{"formula": "tetragonal Ca1 Ru2 Y3", "sg": "P4/mmm", "xc": "DFT (r2SCAN)", "interband ε2 (0.5 eV)": 54, "interband ε2 (0.75 eV)": 31, "interband ε2 (1 eV)": 27, "interband ε2 (1.25 eV)": 23, "interband ε2 (1.5 eV)": 19, "interband ε2 (2 eV)": 12}
{"formula": "tetragonal As4 Ni3 Pd1 Sr2", "sg": "P-4m2", "xc": "DFT (r2SCAN)", "remark": "metallic, and in good metals electrons carry most of the heat", "bulk over shear modulus": 2.29, "longitudinal sound speed [km/s]": 4.72, "transverse sound speed [km/s]": 2.48, "mean sound speed [km/s]": 2.77, "Debye temperature [K]": 316, "minimum lattice thermal conductivity [W/(m K)]": 0.79}
{"formula": "K4P4O8N4H4·4H2O", "sg": "P21/c", "xc": "r2SCAN shifted to the HSE06 gap", "refractive index at 589 nm (at 53° from a)": 1.54, "refractive index at 589 nm (along b)": 1.55, "refractive index at 589 nm (at 27° from c)": 1.56}
{"formula": "orthorhombic ordered RbSe0.5S0.5", "sg": "Cmcm", "xc": "hybrid DFT (HSE06)", "calculated band gap [eV]": 2.0}
{"formula": "CaAu3Al7", "sg": "R-3c", "xc": "DFT (r2SCAN)", "bulk modulus [GPa]": 101}
{"formula": "Np(SO4)2", "sg": "C2/m", "xc": "r2SCAN+U", "energy above hull [meV/atom]": 0.0, "density [g/cm³]": 5.49}
{"formula": "orthorhombic Cu2 Fe1 O4", "sg": "Imma", "xc": "hybrid DFT (HSE06)", "calculated band gap [eV]": 1.5}
{"formula": "CoRh2Se2", "sg": "Ibam", "xc": "DFT (r2SCAN)", "volume [Å³ per atom]": 15}
{"formula": "aluminogermanate sodalite Li4Al3Ge3O12Cl", "xc": "DFT (r2SCAN)", "elastic constant (C11) [GPa]": 80.9, "elastic constant (C12) [GPa]": 42.0, "elastic constant (C44) [GPa]": 40.5}
{"formula": "CuSb2", "sg": "P-3m1", "xc": "r2SCAN+rVV10", "states at Fermi level with spin-orbit coupling [per eV per atom]": 0.44}
{"formula": "CrB-type ThRh", "xc": "DFT (r2SCAN)", "electrons per atom (filled shells, Th 6d)": 2.7, "band centre from the Fermi level (filled shells, Th 6d) [eV]": -2.62, "electrons per atom (filled shells, Th 5f)": 0.6, "band centre from the Fermi level (filled shells, Th 5f) [eV]": -2.24, "electrons per atom (filled shells, Rh 4d)": 8.2, "band centre from the Fermi level (filled shells, Rh 4d) [eV]": -2.98}
{"formula": "alpha-cesium fluorosulfinate", "xc": "hybrid DFT (HSE06)", "calculated band gap [eV]": 6.2}